DFT results

Within r²SCAN, monoclinic In3Bi2 intermetallic (No. 12) is found to have a unit cell dimension a of 8.708 Å, a lattice parameter b of 4.994 Å, a length of lattice vector c of 7.562 Å, a ρ of 7.700 g/cm³, a mean distance to the closest neighbouring atom of 3.149 Å and an average distance d_avg from Bi to the 7 nearest atoms of 3.206 Å.